Compound & Space group & Case & Method & Remark & Result \\
\hline
stibnite Sb2S3 & Pnma & Nb on Sb's site, on the 4c site with 5 S neighbours at a mean 2.70 Å & r2SCAN+rVV10 with HSE06 band edges & - & zero phonon line (hole capture at charge +1) 1.09 eV; relaxation energy (hole capture at charge +1) 0.32 eV; mean phonon energy (hole capture at charge +1) 27 meV; lower bound on the Huang Rhys factor (hole capture at charge +1) 11.6; classical barrier to nonradiative capture (hole capture at charge +1) 0.48 eV; emission width at 300 K (hole capture at charge +1) 0.31 eV \\
amorphous In-Ga-Zn oxide (In:Ga:Zn = 3:2:1) & - & O atom (neighbours Ga at 1.82 Å (which has 4 O), Zn at 1.97 Å (4 O), In at 2.07 Å (5 O)), defect-free, quenched sample 2, 1 eV broadening, energy scale calibrated to ZnO's measured peak & r2SCAN with a full core hole & such values missed their lab check; a learned potential made the glass & onset of the O K-edge absorption (where the cross-section reaches 0.25 Mb) 532.50 eV; centroid of the O K-edge absorption (over 528 to 548 eV) 538.37 eV; peak energy of the O K-edge absorption (1st of 2 peaks) 535.2 eV; peak energy of the O K-edge absorption (2nd of 2 peaks) 543.1 eV \\
the product complex of the gas-phase silylation Hf(N(CH3)2)4 + Si2H6 → Hf(N(CH3)2)3(SiH3) + SiH3N(CH3)2 & - & singlet & ωB97X-D3(BJ) & - & entropy at 298 K and 1 bar relative to the separated reactants -189.0 J/(mol K); total Hirshfeld charge on the first reactant's atoms 0.14 e \\
C-doped GaSb (F-43m, 6.25% of Sb sites substituted, 1.1×10²¹ cm⁻³) & - & non-SOC calculation, ordered array of charge-neutral dopants, undoped r2SCAN+rVV10 cell parameters & HSE06 on r2SCAN geometries & not checked against measurements & dopant scattering potential for holes (rms matrix element times cell volume, between states 0.73 Å⁻¹ apart and 0.32 eV from the band edge) 130 eV Å³ \\